Calculated properties

crystal, system, theory, remark, result
amorphous InGaZnO4, "Zn atom (bonded to 3 O; to 4 O without the defect; 1.70 Å from the defect) at an O vacancy with one H 3.5 Å away (charge -1; as H on metal; the missing O was bonded to 3 In and 1 Zn; the metals nearest to the vacant site are Zn at 1.5 Å, Zn at 1.7 Å, Zn at 1.8 Å, Zn at 2.4 Å and Zn at 3.2 Å)", r2SCAN, "such values missed their lab check; a learned potential made the glass; metals trap two of the electrons, and in HSE06 such forms are almost never as stable as charge +1; includes a lasting rearrangement of the glass", quadrupole coupling C_Q of ⁶⁷Zn 16.1 MHz; field-gradient asymmetry η 0.76
amorphous In-Zn oxide (In:Zn = 1:2), "Zn atom (bonded to 4 O and 1 H; to 4 O without the defect; 2.00 Å from the defect) at interstitial H (charge -1; as H on metal; nearest metals In at 1.9 Å, Zn at 2.0 Å, In at 2.2 Å, In at 3.2 Å and In at 3.2 Å)", r2SCAN, such values missed their lab check; a learned potential made the glass; usually not the lowest form at this charge, quadrupole coupling C_Q of ⁶⁷Zn -19.1 MHz; field-gradient asymmetry η 0.81
amorphous indium-zinc oxide (1:5 In:Zn), "Zn atom (bonded to 4 O; 2.83 Å from the defect) at an O vacancy holding one H (charge +1; as H on metal; the missing O was bonded to 2 In and 1 Zn; nearest metals Zn at 2.0 Å, In at 2.1 Å, In at 2.5 Å, Zn at 2.8 Å and Zn at 3.2 Å)", HSE06 on r2SCAN geometries, such values missed their lab check; a learned potential made the glass, quadrupole coupling C_Q of ⁶⁷Zn 15.1 MHz
amorphous indium-zinc oxide (1:1 In:Zn), "Zn atom (bonded to 4 O at 1.90 to 2.06 Å) (the highest in coupling of 3 such), melt-quench model no. 6, without defects", r2SCAN, such values missed their lab check; a learned potential made the glass, quadrupole coupling C_Q of ⁶⁷Zn 30.4 MHz; field-gradient asymmetry η 0.55
amorphous In-Zn oxide (In:Zn = 1:3), "Zn atom (neighbours O at 1.96, 2.05 and 2.08 Å; H at 1.75 Å; nearest metal Zn at 2.86 Å; 1.75 Å from the defect) at an O vacancy holding two H (charge 0; as two H on metals; the missing O was bonded to 3 In and 1 Zn; nearest metals In at 1.7 Å, Zn at 2.3 Å, In at 2.4 Å, In at 2.7 Å and In at 3.6 Å)", r2SCAN, such values missed their lab check; a learned potential made the glass, quadrupole coupling C_Q of ⁶⁷Zn -21.0 MHz; field-gradient asymmetry η 0.26
"amorphous multicomponent oxide with In, Ga and Zn cations in a mole ratio of 1:3:2", "Zn atom (bonded to 4 O; 4.00 Å from the defect) at an O vacancy (charge +2; the missing O was bonded to 2 Ga and 1 Zn; nearest metals Ga at 1.9 Å, Zn at 2.6 Å, Ga at 2.6 Å, Ga at 3.3 Å and Zn at 3.4 Å)", r2SCAN, such values missed their lab check; a learned potential made the glass, quadrupole coupling C_Q of ⁶⁷Zn 27.5 MHz; field-gradient asymmetry η 0.70
amorphous indium-zinc oxide (2:1 In:Zn), "Zn atom (bonded to 4 O; 2.64 Å from the defect) at an O vacancy holding two H (charge 0; as two H on metals; the missing O was bonded to 1 In and 2 Zn; nearest metals Zn at 2.0 Å, In at 2.1 Å, Zn at 2.3 Å, In at 3.4 Å and In at 3.4 Å)", LAK on r2SCAN geometries, such values missed their lab check; a learned potential made the glass, quadrupole coupling C_Q of ⁶⁷Zn 31.8 MHz
"amorphous multicomponent oxide with In, Ga and Zn cations in a mole ratio of 3:2:1", "Zn atom (bonded to 4 O; 2.54 Å from the defect) at interstitial H (charge -1; as a hydroxyl; nearest metals Ga at 2.4 Å, Ga at 2.5 Å, Zn at 2.5 Å, In at 2.7 Å and In at 2.7 Å)", LAK on r2SCAN geometries, "such values missed their lab check; a learned potential made the glass; it may ionize in a larger cell; metals trap two of the electrons, and in HSE06 such forms are almost never as stable as charge +1", quadrupole coupling C_Q of ⁶⁷Zn 24.7 MHz
"amorphous multicomponent oxide with In, Ga and Zn cations in a mole ratio of 2:1:3", "Zn atom (bonded to 5 O; 3.37 Å from the defect) at an O vacancy holding one H (charge +1; as H on metal; the missing O was bonded to 1 In, 1 Ga and 2 Zn; nearest metals Zn at 1.8 Å, Zn at 1.9 Å, In at 2.2 Å, Ga at 2.3 Å and Zn at 3.4 Å)", LAK on r2SCAN geometries, such values missed their lab check; a learned potential made the glass, quadrupole coupling C_Q of ⁶⁷Zn -20.4 MHz
"amorphous multicomponent oxide with In, Ga and Zn cations in a mole ratio of 1:3:6", "Zn atom (bonded to 3 O; to 4 O without the defect; 1.70 Å from the defect) at an O vacancy with one H 2.3 Å away (charge -1; as H on metal; the missing O was bonded to 1 Ga and 3 Zn; the metals nearest to the vacant site are Ga at 1.5 Å, Zn at 1.7 Å, Zn at 1.7 Å, Zn at 2.6 Å and In at 3.4 Å)", r2SCAN, "such values missed their lab check; a learned potential made the glass; metals trap two of the electrons, and in HSE06 such forms are almost never as stable as charge +1", quadrupole coupling C_Q of ⁶⁷Zn 12.8 MHz; field-gradient asymmetry η 0.71
amorphous gallium-zinc oxide (1:1 Ga:Zn), "Zn atom (bonded to 5 O at 1.86 to 2.35 Å), melt-quench model no. 8, without defects", HSE06 on r2SCAN geometries, such values missed their lab check; a learned potential made the glass, quadrupole coupling C_Q of ⁶⁷Zn -33.4 MHz
"amorphous multicomponent oxide with In, Ga and Zn cations in a mole ratio of 1:1:4", "Zn atom (bonded to 4 O at 1.91 to 2.00 Å), melt-quench model no. 5, without defects", r2SCAN, such values missed their lab check; a learned potential made the glass, quadrupole coupling C_Q of ⁶⁷Zn 20.5 MHz; field-gradient asymmetry η 0.75
amorphous gallium-zinc oxide (1:2 Ga:Zn), "Zn atom (bonded to 4 O; 2.40 Å from the defect) at an O vacancy holding one H (charge +1; as H on metal; the missing O was bonded to 1 Ga and 3 Zn; nearest metals Ga at 1.8 Å, Zn at 2.3 Å, Zn at 2.4 Å, Zn at 2.5 Å and Zn at 3.6 Å)", LAK on r2SCAN geometries, such values missed their lab check; a learned potential made the glass, quadrupole coupling C_Q of ⁶⁷Zn -24.3 MHz
amorphous gallium-zinc oxide (5:1 Ga:Zn), "Zn atom (bonded to 4 O; 3.93 Å from the defect) at an O vacancy (charge 0; the missing O was bonded to 3 Ga; nearest metals Ga at 1.5 Å, Ga at 1.6 Å, Ga at 2.1 Å, Ga at 3.6 Å and Ga at 3.7 Å)", r2SCAN, such values missed their lab check; a learned potential made the glass, quadrupole coupling C_Q of ⁶⁷Zn 43.4 MHz; field-gradient asymmetry η 0.71
amorphous gallium-zinc oxide (1:5 Ga:Zn), "Zn atom (bonded to 4 O; 3.66 Å from the defect) at an O vacancy holding two H (charge +2; as one H on metal and a hydroxyl; the missing O was bonded to 4 Zn; nearest metals Zn at 1.9 Å, Zn at 2.0 Å, Zn at 2.4 Å, Zn at 2.7 Å and Zn at 3.5 Å)", HSE06 on r2SCAN geometries, "such values missed their lab check; a learned potential made the glass; the sign means little, as η is near 1", quadrupole coupling C_Q of ⁶⁷Zn -26.9 MHz
amorphous gallium-zinc oxide (2:1 Ga:Zn), "Zn atom (bonded to 4 O; 2.80 Å from the defect) at an O vacancy (charge +2; the missing O was bonded to 2 Ga and 2 Zn; nearest metals Ga at 2.2 Å, Zn at 2.4 Å, Ga at 2.4 Å, Zn at 2.7 Å and Zn at 2.8 Å)", r2SCAN, such values missed their lab check; a learned potential made the glass, quadrupole coupling C_Q of ⁶⁷Zn 19.5 MHz; field-gradient asymmetry η 0.54